DFT results

K2O2 [P-62m] / r2SCAN+rVV10 / calculated Eg: 2.73 eV
ZnBeSi4O10 [P2] / r2SCAN meta-GGA / crystal density: 2.78 g/cm³ / crystal binding energy relative to isolated atoms: 6.10 eV atom⁻¹
antimony trioxide (Sb2O3) [Fd-3m, No. 227] / r2SCAN+rVV10 / crystal density: 5.67 g/cm³ / crystal binding energy relative to isolated atoms: 4.27 eV atom⁻¹; vs measured: density = 5.58 g/cm³ (senarmontite); Sb2O3 (phase not stated): cohesive energy = 4.14 eV per atom (heats of formation)
BaMnSbF [P4/nmm, No. 129] / r2SCAN meta-GGA / V/N: 24.7 Å³/atom
Ca2TiV2F18 [P-1, No. 2] / r2SCAN meta-GGA / crystal density: 2.94 g/cm³ / energy above the lowest-energy combination of other phases: 10 meV/atom / crystal binding energy relative to isolated atoms: 4.92 eV atom⁻¹
Li2RhBi [F-43m] / a learned potential, at 300 K with vibrations, on a structure that the potential relaxed and DFT didn't / volume at 300 K from a machine-learned potential including vibrational effects: 16.25 Å³/atom
MgBe2F6 [C2, No. 5] / r2SCAN meta-GGA / E_f: -3.55 eV atom⁻¹
Zr2Br3Cl3 [P-62m, No. 189] / r2SCAN+rVV10 / crystal density: 3.80 g/cm³ / crystal binding energy relative to isolated atoms: 4.39 eV atom⁻¹
RbKCu4Si2 [R-3m, No. 166] / phonons alone in r2SCAN, at 300 K / electronic mean free path ℓ at T = 300 K calculated with r²SCAN: 7.9 nm
PtPb4 [P4/nbm, No. 125] / isotropic Eliashberg theory in r2SCAN / r2SCAN superconducting transition temperature from isotropic Eliashberg theory: 3.5 K; vs measured: superconducting temperature = 2.8 K (tetragonal, related to C16)
cyanogen chloride (CNCl) [Pmmn, No. 59] / rev-vdW-DF2 / magnetization M: 0.00 μB per atom
ZrTaB4 [P6/mmm] / r2SCAN meta-GGA / V/N: 9.7 Å³/atom
KZnAuCl4 [C2, No. 5] / r2SCAN+rVV10 / E_f: -1.33 eV atom⁻¹
YVB4 [Cmmm, No. 65] / r2SCAN meta-GGA / E_f: -0.76 eV atom⁻¹
L10 PdZn [P4/mmm, No. 123] / r2SCAN meta-GGA / solar-weighted absorptance of a planar surface: 32 % / Q_LSP (−ε′/ε″) at 633 nm: 0.63 / spectral reflectance at 633 nm: 62 % / daylight transmittance at a film thickness of 10 nm: 39 %
KHgAsO4 [Fdd2, No. 43] / DD-r2SCANH with spin-orbit coupling / offset of the lowest direct gap above the band gap computed with DD-r²SCANH: 0.37 eV
Li2PdPt [P-6m2, No. 187] / optB86b-vdW / E_f: -0.51 eV atom⁻¹
LaIn2I5 [P2_1/m, No. 11] / r2SCAN+rVV10 / electron density-of-states effective mass: 4.30 m₀ / m*e along the lightest axis: 3.18 m₀ / energy separation to the next conduction band at the CBM: 0.18 eV / hole density-of-states effective mass: 1.07 m₀ / smallest principal effective mass of holes: 0.30 m₀ / hole effective mass in the heaviest direction: 8.74 m₀
Pd2Cu2Cd3Sn [R-3m, No. 166] / r2SCAN+rVV10 / width of the energy window where the principal components of Re ε differ in sign: 0.00 eV / chroma C*: 15 / CIE 1976 lightness (L*): 75 / a*: 14 / CIELAB yellow-blue coordinate b*: 5 / minimum ħω_p over polarizations: 7.00 eV
Sb2(AsO4)(PO4) [Pm, No. 6] / r2SCAN meta-GGA / E_f: -1.69 eV atom⁻¹
Ni3MnO4 [R-3m] / r2SCAN+U / E_f: -1.41 eV atom⁻¹
SrAg2In [Pmma, No. 51] / r2SCAN meta-GGA / crystal density: 6.93 g/cm³ / energy above the lowest-energy combination of other phases: 34 meV/atom / crystal binding energy relative to isolated atoms: 2.81 eV atom⁻¹ / N(EF): 0.43 per eV per atom
ScTiMo2C4 [P-3m1, No. 164] / r2SCAN meta-GGA / E_f: -0.54 eV atom⁻¹
Sc2CuH [I-4m2, No. 119] / r2SCAN meta-GGA / calculated Eg: 0.00 eV